DFT results

Calculations on a (0001)-oriented Mg₃Zr₄ surface in P6₃/m (7.5 Å thick) with mBEEF yield a N(E) within ~0.2 eV of EF of 1.036 states/eV per atom.
With HSE06, we obtain for Zr4WZn3 in P4/mmm a N(E) within ~0.2 eV of EF of 0.508 states/eV per atom.
With r2SCAN, we obtain for CaY₂Ru in P4/mmm a N(E) within ~0.2 eV of EF of 0.651 states/eV per atom.
Calculations on a (11-20)-oriented ordered Ti₂CS₀.₅Se₀.₅ surface in P-6m2 (8.0 Å thick) with LDA yield a N(E) within ~0.2 eV of EF of 0.577 states/eV per atom.
Calculations on Y₂Cu₂O₅ in C2/m with r2SCAN yield a N(E) within ~0.2 eV of EF of 0.282 states/eV per atom.
Calculations on a (10-10)-oriented HfPtGe surface in P-62m (17.4 Å thick) with HSE06 yield a N(E) within ~0.2 eV of EF of 0.327 states/eV per atom.
Calculations on a (0001)-oriented americium(III) chloride surface in P6₃/m (6.2 Å thick) with PBEsol (remark: doubtful) yield a N(E) within ~0.2 eV of EF of 2.168 states/eV per atom and a spin polarization P close to the Fermi level of 100 %.
Calculations on a slab model of the (110) surface of Nb₈Pt (approximately 14 Å thick) with PBEsol yield a N(E) within ~0.2 eV of EF of 1.056 states/eV per atom.